Crystal & Symmetry & Case & Functional & Energy relative to the unstrained cell [meV/atom] & Uniaxial stress, positive in tension [GPa] \\
\hline
In$_2$GaAlP$_4$ & Pm, no. 6 & -3% strain applied along the [010] axis & DFT (r2SCAN) & 7.551 & -3.548 \\